- unsupported (111) thin film of brookite-phase TiO2 with 5 cation layers, Miller indices referred to a 9.2 × 5.4 × 5.1 Å cell, clean surface: r2SCAN+rVV10 (remark: not checked against measurements; these methods wrongly put other TiO2 phases below rutile) energy with the rutile-structured bulk (P42/mnm) taken as zero 265.3 meV per cation, total energy of the uncleaved crystal relative to that of bulk rutile (space group P42/mnm) -15.8 meV per cation